Calculated properties

Al3CrLa2 (P6_3/mmc) | MACE-MPA-0 (machine-learned potential) | frequency of the lowest Γ-point optical mode (negative values denote imaginary frequencies): 74.59 cm-1
Hg4CdSSe4 (Imm2) | Stillinger-Weber (force field) | frequency of the lowest Γ-point optical mode (negative values denote imaginary frequencies): 38.08 cm-1